formula	symmetry	system	method	remark	result
monoclinic hafnia	P21/c	v_O center, O site in a shell of 3 Hf, mean radius 2.08 Å, charge states +2 and +1 with net moments of 0 μB and 1 μB respectively	HISS	the host also self-traps holes; such values missed their lab check	PL band width W(0 K) for hole capture by the +1 state 0.53 eV
germanium-I	-	Rh_Ge center, spin-polarized, total moment 0 μB at charge state +1 and 1 μB at charge state 0	HSE06 hybrid DFT	such values missed their lab check	PL band width W(0 K) for hole capture by the 0 state 0.08 eV
beta-Si3N4	P63/m	Hf on Si's site, net spin 0 μB at charge 0 and 1 μB at charge -1	HSE06 hybrid DFT	such values missed their lab check	PL band width W(0 K) for hole capture by the -1 state 0.58 eV
alpha-quartz silica	P3221	vanadium replacing Si, spin-polarized, total moment 0 μB at charge state +1 and 1 μB at charge state 0	r2SCAN meta-GGA	such values missed their lab check	spectral width of the emission at T = 0 K (e⁻ capture, initial q = +1) 0.67 eV; PL band width W(0 K) for hole capture by the 0 state 0.65 eV
corundum (aluminum oxide)	-	Ir_Al center, spin-polarized, total moment 1 μB at charge state +1 and 0 μB at charge state 0	HISS	such values missed their lab check	spectral width of the emission at T = 0 K (e⁻ capture, initial q = +1) 0.74 eV; PL band width W(0 K) for hole capture by the 0 state 0.73 eV
diamond cubic silicon	-	Ta_Si center, spin-polarized, total moment 1 μB at charge state 0 and 2 μB at charge state -1	HSE06 hybrid DFT	such values missed their lab check	spectral width of the emission at T = 0 K (e⁻ capture, initial q = 0) 0.07 eV; PL band width W(0 K) for hole capture by the -1 state 0.07 eV
4H-silicon carbide	-	Cu_Si center, Si(h) site, total magnetization 2 μ_B (q = +1) and 3 μ_B (q = 0)	r2SCAN meta-GGA	the spin is unsure; one charge would lose its carrier to a band; such values missed their lab check	spectral width of the emission at T = 0 K (e⁻ capture, initial q = +1) 0.28 eV
IGZO	P2/m	Sn_Ga–v_O center, ordered cation arrangement, at the O site with 2 Ga and 2 Zn nearest neighbours, mean distance 1.99 Å, net magnetization 0 μB in charge state +3 and 1 μB in charge state +2, metastable structure in charge state +3	HISS	one charge is never the lowest (negative U); the pair isn't bound at some charges; such values missed their lab check	spectral width of the emission at T = 0 K (e⁻ capture, initial q = +3) 0.45 eV
rutile TiO2	P42/mnm	Ag on Ti's site, net spin 1 μB at charge 0 and 0 μB at charge -1, in a metastable form at charge 0	HISS	the spin is unsure; depends on the cell's size; such values missed their lab check	spectral width of the emission at T = 0 K (e⁻ capture, initial q = 0) 0.63 eV
wurtzite GaN	P63mc	Sc on Ga's site next to a vacancy of Ga, net spin 2 μB at charge +1 and 3 μB at charge 0	r2SCAN meta-GGA	may be a broken-symmetry spin state; the spin is unsure; the pair isn't bound at some charges; one charge would lose its carrier to a band; such values missed their lab check	spectral width of the emission at T = 0 K (e⁻ capture, initial q = +1) 0.31 eV
monoclinic ZrO2	P21/c	Cr on Zr's site, net spin 3 μB at charge -1 and 4 μB at charge -2	HISS	one vibration describes it poorly; the host also self-traps holes; such values missed their lab check	PL band width W(0 K) for hole capture by the -2 state 0.46 eV
disilicon dinitride oxide	Cmc21	Zn_Si center, spin-polarized, total moment 1 μB at charge state -1 and 0 μB at charge state -2	DD-r²SCAN	such values missed their lab check	spectral width of the emission at T = 0 K (e⁻ capture, initial q = -1) 0.67 eV; PL band width W(0 K) for hole capture by the -2 state 0.61 eV
beta-Ga2O3	C2/m	As on O's site, on the O site with 3 Ga neighbours at a mean 1.87 Å, net spin 1 μB at charge +2 and 0 μB at charge +1, in a metastable form at charge +2	DD-r²SCAN	one charge is never the lowest (negative U); such values missed their lab check	spectral width of the emission at T = 0 K (e⁻ capture, initial q = +2) 0.57 eV
wurtzite AlN	P63mc	N on Al's site, net spin 1 μB at charge +3 and 0 μB at charge +2, in a metastable form at charge +2	HISS	such values missed their lab check	spectral width of the emission at T = 0 K (e⁻ capture, initial q = +3) 0.61 eV
hexagonal lanthana	-	v_O center, 6-coordinate O site, mean O–La bond length 2.73 Å, spin-only moments 0 μB (charge +2) and 1 μB (charge +1), charge +2 in a higher-lying local minimum	HSE06 hybrid DFT	the host also self-traps holes; such values missed their lab check	PL band width W(0 K) for hole capture by the +1 state 0.39 eV
carbon	Fd-3m	v_C center, spin state with total moment 2 μB for defect charge 0 and 3 μB for defect charge -1, metastable form of the defect at charge 0	HISS	such values missed their lab check	spectral width of the emission at T = 0 K (e⁻ capture, initial q = 0) 0.21 eV; PL band width W(0 K) for hole capture by the -1 state 0.24 eV